Computed values

compound & system & functional & remark & result \\
\hline
O interstitial in amorphous InGaZnO4 (cooling rate 3 K/ps) & at a site where it rests at charge 0 as a peroxide ion, with O bonded to Ga at 2.01 Å, In at 2.19 Å, In at 2.30 Å, and O bonded to Zn at 1.96 Å, In at 2.42 Å & HISS & a learned potential made the glass; not checked against measurements, and a related check on crystals missed; one site in one model & charge-state transition level (2−/0) under the CBM 1.19 eV; charge-state transition level (2−/0) referenced to the VBM 2.37 eV \\
amorphous Ga-Zn-O (Ga:Zn = 1:1) containing one interstitial O2 molecule & mean over sites beside voids & r2SCAN & a learned potential made the glass; not checked against measurements, and a related check on crystals missed & charge-state transition level (2−/0) under the CBM 0.68 eV; charge-state transition level (−/0) under the CBM 0.71 eV; charge-state transition level (2−/−) under the CBM 0.66 eV \\
interstitial O in non-crystalline In-Zn oxide of metal ratio In:Zn = 1:1 & at a site where it rests at charge 0 as a peroxide ion, with O bonded to Zn at 1.96 Å, Zn at 2.09 Å, and O bonded to Zn at 2.06 Å, In at 2.13 Å & HSE06 (relaxed in HSE06) & a learned potential made the glass; not checked against measurements, and a related check on crystals missed; the RPA puts such levels lower in energy; one site in one model & charge-state transition level (2−/0) under the CBM 0.51 eV \\
substitutional H on an O site in amorphous indium tungsten oxide (In/W = 5/1) & mean over sites & DD-PBE0 & a learned potential made the glass; not checked against measurements; single trapped electrons weren't searched, and may be lower in hybrids; some of its traps are shallow in r2SCAN, and may ionise in a larger cell & charge-state transition level (−/+) under the CBM -0.06 eV; (+1/-1) charge transition level below the conduction band minimum, after any downhill hop in each charge state -0.20 eV \\
Nb_N defect in a freestanding h-BN monolayer & - & r2SCAN+rVV10 & the same atoms are lower as another defect; the conduction band edge is a weakly bound state; such values missed their lab check & charge-state transition level (0/+) under the CBM 4.00 eV; charge-state transition level (−/0) under the CBM 1.47 eV \\